Computed values

According to r²SCAN+rVV10, monoclinic NiSe₆Ta₂ [C2/m] has a computed band gap of 0.0 eV.
According to HSE, substitutional tungsten on the aluminum site (WAl) in Cr3Si-type AlMo₃ (1 in 8) (remark: doubtful: it includes the strain energy of another functional's geometry) has a substitution energy of 2.0 eV.
At the rev-vdW-DF2 level, Zn substituting for Mg (4-fold site) in Mg2ScCu [P4mm] (25% Zn) shows a density of states within about 0.4 eV of the Fermi level of 0.656 states/eV per atom.
According to r²SCAN, substitutional silver on the platinum site (AgPt) in hexagonal Pt₂Sn₃ [P6₃/mmc] (25% Ag) has a density of states within about 0.4 eV of the Fermi level of 0.329 states/eV per atom.
According to r²SCAN-L, cubic Al₄Au₇Hf₄Pt [F-43m] (far pair) has a density of states within about 0.4 eV of the Fermi level of 0.306 states/eV per atom.
At the N12-SX level, the (100) facet of tetragonal BeNaP [P4/nmm] (9.4 Å film) shows a computed smallest direct gap of 1.930 eV.
At the HSE12 level, substitutional calcium on the strontium site (CaSr) (18-fold site) in rhombohedral Al₈InSr₅ [R-3m] (1 in 20) shows a density of states within about 0.4 eV of the Fermi level of 0.338 states/eV per atom.
At the GGA-PBEsol level, tetragonal Al₂Rh₃W [P4/mmm] shows an elastic constant C33 of 357.3 GPa, an elastic constant C44 of 162.3 GPa, a Poisson's ratio (Hill average) of 0.265, a longitudinal speed of sound in a polycrystal of 6.203 km/s, a transverse speed of sound in a polycrystal of 3.508 km/s and an elastic Debye temperature of 487.5 K.
According to r²SCAN, In substituting for Sr in SrRuO3 [I4/mcm] (1 in 8) has a lattice constant a of 5.506 Å, a lattice constant c of 7.929 Å, a mean distance from the doped site to its 12 nearest neighbours of 2.726 Å and a change in volume per atom of -0.890 %.
According to MS1, CsCl-type AuTm [Pm-3m] has a net magnetic moment of 0.8 μB per atom.
At the r²SCAN level, the (100) facet of tetragonal InPtRh₂ [I4/mmm] (6.0 Å film) shows a mean distance to the nearest neighbour of 2.700 Å, a distance between the film's outermost nuclei of 4.515 Å and a shortest distance between two atoms of 2.666 Å.
At the HSE12 level, substitutional cobalt on the tungsten site (CoW) in monoclinic WAs₂ (tungsten diarsenide) [C2/m] (1 in 12) shows a density of states within about 0.4 eV of the Fermi level of 0.253 states/eV per atom.